- ordered Ba0.5Sr0.5CuSi, (11-20)-oriented film, about 8 Å thick, with La for the outermost Ba: DFT-r2SCAN work function 3.44 eV
- monoclinic Zr4TaS10 (C2/m, no. 12): DFT-r2SCAN computed band gap 0.00 eV
- orthorhombic TcP3 (Pnma, no. 62): DFT-PBEsol volume 15.1 Å³/atom
- orthorhombic ZrMoGe (Pnma, no. 62), (001) face, 12.4 Å film: DFT-HSE06 density of states within about 0.2 eV of the Fermi level 0.467 states/eV per atom
- orthorhombic InSbSe3 (Cmc21, no. 36), two-dimensional structure, 1 layer: r2SCAN+D3(BJ) electron affinity 4.74 eV
- Ge3Si2C (I-4m2): MACE-MPA-0 (machine-learned potential) lowest optical phonon at the zone centre (negative if imaginary) 96.54 cm⁻¹
- orthorhombic WPd2 (Immm, no. 71), point defect V_Pd⁰, 27-atom cell, Pd-rich: r2SCAN+rVV10 formation energy 2.75 eV
- LaTiSnO6 (I-4): DFT-r2SCAN density of states within about 0.4 eV of the Fermi level 0.663 states/eV per atom
- monoclinic CaCdI4 (C2/m, no. 12): HSE06+D3 mean electron effective mass 0.34 m_e
- Cr2Rh3 (I4/mmm), (001) surface, 9.1 Å film: DFT-PBEsol surface energy 2.31 J/m2
- tetragonal YRh2Zn2 (P4/mbm, no. 127): DFT-PBEsol volume 15.7 Å³/atom
- monoclinic Bi3AsSe3 (P21/m, no. 11), (010) face, 10.5 Å film: DFT-HSE06 surface energy 0.43 J/m2
- orthorhombic Pb3SnS4 (Amm2, no. 38), point defect Sn_S⁰ (next to 3 Pb and 2 Sn), 24-atom cell: rev-vdW-DF2 (remark: doubtful: the moment doesn't fit the electron count, so bands are partly filled on this k-mesh) net spin moment of the cell 0.882 μB, largest spin moment on one atom 0.140 μB
- orthorhombic Ti6InBi (Amm2, no. 38): DFT-HSE06 density of states within about 0.4 eV of the Fermi level 0.859 states/eV per atom
- rhombohedral Mn2Ni3Cu3 (R32, no. 155): PBEsol+DMFT largest lasting moment of a d shell in the paramagnet 3.561 μB, largest instantaneous moment of a d shell 3.706 μB
- Cu2HgSnS2Te2 (Fmm2), Ga substituting for Hg, 1 in 4: DFT-HSE06 density of states within about 0.4 eV of the Fermi level 0.060 states/eV per atom
- CsMgBr3 (P63/mmc), neutral Mg vacancy, 30-atom cell: DFT-r2SCAN mean outward shift of the defect site's first shell of neighbours 0.072 Å, largest shift of a host atom 0.168 Å
- monoclinic InGa4AlSb6 (Cm, no. 8), (010) face, 19.6 Å film: HISS+SOC ionization energy 4.90 eV
- monoclinic RbTl2ClBr2 (Cm, no. 8): DFT-HSE06 energy of mixing from Tl3ClBr2 and Rb3ClBr2 in the P-3m1 structure 0.238 meV/atom
- cubic NaCaIrH6 (F-43m, no. 216): DFT-HSE06 computed widest gap near the Fermi level 4.819 eV, computed gap between filled and empty levels 4.819 eV
- orthorhombic Nb4Mn3Fe (Pmmm, no. 47), point defect Fe_Nb⁰ (next to 4 Fe and 4 Mn), 32-atom cell: DFT-PBEsol density of states within about 0.4 eV of the Fermi level 0.681 states/eV per atom, spin polarisation near the Fermi level 12.07 %, net spin moment of the cell 6.143 μB, largest spin moment on one atom 2.813 μB
- TiSn4S5Se5, two-dimensional structure: DFT-PBEsol (remark: doubtful: it relaxed to a cell whose proportions differ from the given one's by over 8%) electron affinity 5.71 eV
- monoclinic ordered Cs0.5Rb0.5InO (Cm, no. 8): HSE03+SOC computed band gap 1.15 eV
- monoclinic FeCo3Rh4As8 (Cm, no. 8): DFT-r2SCAN density 8.936 g/cm³, mean distance to the nearest neighbour 2.374 Å, lattice constant a 10.90 Å, lattice constant b 7.102 Å, lattice constant c 8.081 Å, β of the conventional cell 132.4 °
- hexagonal ScPtNiGa (P-6m2, no. 187), (11-20) face, 6.2 Å film: DFT-HSE06 density of states within about 0.2 eV of the Fermi level 0.537 states/eV per atom
- hexagonal SrLa2Cu6 (P6/mmm, no. 191): DFT-PBEsol formation energy -0.10 eV/atom
- Sr2AgCu3Sb4 (P-4m2), neutral Cu vacancy (5-fold site), 30-atom cell, from the pure elements: r2SCAN+SOC (remark: doubtful: it includes the strain energy of another functional's geometry) formation energy 0.23 eV
- orthorhombic Rb2ZnGe (Cmcm, no. 63), point defect V_Ge⁰, 32-atom cell, from the pure elements: PET-OMat-S (machine-learned potential) formation energy 1.55 eV
- rhombohedral ZnPS3 (R-3, no. 148), two-dimensional structure, 1 layer: SevenNet-l3i5+D3(BJ) (machine-learned potential) formation energy -0.46 eV/atom
- trigonal CsGeO6I (P312, no. 149), point defect V_O⁰, 27-atom cell: DFT-HSE06 computed widest gap near the Fermi level 3.751 eV, computed gap between filled and empty levels 3.751 eV
- tetragonal Sr3BiS4 (I4/mmm, no. 139): DFT-r2SCAN volume 27.3 Å³/atom
- monoclinic MoVS2Se2 (Pm, no. 6), point defect S_Mo⁰ (next to 4 S and 2 Se), 24-atom cell: TM density of states within about 0.4 eV of the Fermi level 0.352 states/eV per atom, spin polarisation near the Fermi level -14.80 %, net spin moment of the cell 3.557 μB, largest spin moment on one atom 0.868 μB